Calculated properties

| Formula | Space group | Method | Volume of the MLFF-optimized structure without DFT optimization [A^3/atom] | Formation energy from a machine-learning potential on its own relaxed structure without DFT relaxation [eV/atom] | MLIP energy above competing phases (MLIP-relaxed structure, no DFT relaxation) [meV per atom] |
|---|---|---|---|---|---|
| Li2Ca3C4 | Pmmm | a learned potential, on a structure that the potential relaxed and DFT didn't | 17.52 | 0.010 | 190 |
| Mg$_3$Ir$_2$H$_6$ | C2/m | a learned potential, on a structure that the potential relaxed and DFT didn't | 9.80 | -0.282 | 91 |
| Li$_9$Pt$_4$Bi$_3$ | P$\bar{4}$3m | a learned potential, on a structure that the potential relaxed and DFT didn't | 15.93 | -0.449 | 99 |
| Ca2TiS4 | Pnma | a learned potential, on a structure that the potential relaxed and DFT didn't | 25.33 | -1.936 | 75 |
| ordered Ba$_{0.5}$Ca$_{0.5}$Pt | P$\bar{6}$m2 | a learned potential, on a structure that the potential relaxed and DFT didn't | 26.94 | -0.675 | 92 |
| LuGeS | P4/nmm | a learned potential, on a structure that the potential relaxed and DFT didn't | 19.41 | -1.477 | 47 |
| NbMoN$_3$ | P3m1 | a learned potential, on a structure that the potential relaxed and DFT didn't | 9.92 | -0.555 | 172 |
| BaPt$_3$H$_2$ | P$\bar{3}$m1 | a learned potential, on a structure that the potential relaxed and DFT didn't | 17.00 | -0.313 | 200 |
| YIr$_2$BeSi | I4mm | a learned potential, on a structure that the potential relaxed and DFT didn't | 15.37 | -0.926 | -14 |
| AgSnSb | P63/mmc | a learned potential, on a structure that the potential relaxed and DFT didn't | 24.27 | 0.050 | 80 |
| Au$_3$S$_8$ | R$\bar{3}$ | a learned potential, on a structure that the potential relaxed and DFT didn't | 25.37 | 0.193 | 193 |
| Y2CuCl2 | P-3m1 | a learned potential, on a structure that the potential relaxed and DFT didn't | 24.81 | -1.424 | 106 |
| La$_5$Mg$_2$Be$_4$Si$_6$ | P$\bar{4}$m2 | a learned potential, on a structure that the potential relaxed and DFT didn't | 20.35 | -0.565 | 40 |
| OsBeSi | Pnma | a learned potential, on a structure that the potential relaxed and DFT didn't | 11.64 | -0.383 | 97 |
| Cs$_3$Pt$_3$Ge$_2$ | Cmcm | a learned potential, on a structure that the potential relaxed and DFT didn't | 29.63 | -0.230 | 45 |
| Hf$_2$Mo$_3$Zn | R$\bar{3}$m | a learned potential, on a structure that the potential relaxed and DFT didn't | 17.34 | -0.102 | 69 |
| Nb3As2Se5 | I-43m | a learned potential, on a structure that the potential relaxed and DFT didn't | 18.67 | -0.810 | 18 |
| Li$_2$Cu$_2$S$_2$Cl | P6$_3$mc | a learned potential, on a structure that the potential relaxed and DFT didn't | 17.07 | -0.975 | 93 |
| TlPbTe$_2$F$_2$ | Pmma | a learned potential, on a structure that the potential relaxed and DFT didn't | 27.02 | -1.075 | 167 |